Computed values

| Formula | Space group | Method | Theoretical band gap [eV] |
|---|---|---|---|
| TiNbRu2 intermetallic | P4/mmm | DFT (PBEsol) | 0.00 |